With r²SCAN+U, we obtain for monoclinic As₄Co₃Mg₃O₁₆ (P2₁/c, No. 14) a valence-band separation E_v1 − E_v2 within the VBM spin channel of 0.00 eV. Calculations on Ba2BiPuO6 (C2/m) with r2SCAN meta-GGA yield a valence-band separation E_v1 − E_v2 within the VBM spin channel of 0.00 eV. With r2SCAN meta-GGA, we obtain for trigonal InIrLaO₆ (P3̄1c, No. 163) a valence-band separation E_v1 − E_v2 within the VBM spin channel of 0.00 eV. Calculations on RbBe2NpCl8 (R-3) with r²SCAN+rVV10 yield a valence-band separation E_v1 − E_v2 within the VBM spin channel of 0.11 eV and an absolute VBM↑–VBM↓ separation of 1.46 eV. Calculations on sigma-Ni₂O₇P₂ (P2₁/c, No. 14) with r²SCAN+U yield a valence-band separation E_v1 − E_v2 within the VBM spin channel of 0.03 eV. With r2SCAN meta-GGA, we obtain for triclinic CsMnO₈Ru₂ (P1̄, No. 2) a valence-band separation E_v1 − E_v2 within the VBM spin channel of 0.10 eV. With r²SCAN+U, we obtain for orthorhombic AsCo₂O₅ (Pnnm, No. 58) a valence-band separation E_v1 − E_v2 within the VBM spin channel of 0.22 eV. With r2SCAN meta-GGA, we obtain for SrBeUN3 (P21/m) a valence-band separation E_v1 − E_v2 within the VBM spin channel of 0.03 eV. Calculations on triclinic C₁₈H₂₀CuN₂O₁₀S₂ (P1̄, No. 2) with r²SCAN+rVV10 yield a valence-band separation E_v1 − E_v2 within the VBM spin channel of 0.70 eV and an absolute VBM↑–VBM↓ separation of 0.70 eV. Calculations on hexagonal Br₃KV (P6₃/mmc, No. 194) with r²SCAN+U+rVV10 yield a valence-band separation E_v1 − E_v2 within the VBM spin channel of 0.00 eV. Calculations on rhombohedral HfNiO₆Tl₂ (R3, No. 146) with r²SCAN+U yield a valence-band separation E_v1 − E_v2 within the VBM spin channel of 0.07 eV. With r²SCAN+U, we obtain for orthorhombic NiO₄V (Imma, No. 74) a valence-band separation E_v1 − E_v2 within the VBM spin channel of 0.35 eV.